Simulation summary

## Si dangling bond with mixed back-bonding (two O, one Si) near SiO2-covered Si(110), 1.4 Å into the amorphous SiO2 from interface 1, total charge -1, reaction: Si-H + H in a bond of the channel → bare Si + H2
HISS results
remark: one path at one site in one model; the bonds that change differ from those named; the same calculation in HSE06 missed its lab check
energy of the initial state relative to the neutral dangling bond alone, H2 in the gas and an electron at the conduction edge of Si: -0.32 eV
energy of the transition state relative to the neutral dangling bond alone, H2 in the gas and an electron at the conduction edge of Si: 1.66 eV